{"formula": "orthorhombic silicon carbodiimide nitride", "sg": "Aea2", "case": "Ni substitutional on Si", "xc": "r²SCAN", "distance between Ni and its nearest neighbor N in the -1 charge state [Å]": 1.84, "off-center distance of the Ni dopant, charge state -1 [Å]": 0.16, "distance between Ni and its nearest neighbor N in the -2 charge state [Å]": 1.91, "off-center distance of the Ni dopant, charge state -2 [Å]": 0.28}